DFT results

Q: What does PBEsol give for Sr2CuIn3 [Cm]?
A: The calculated band gap is 0.00 eV.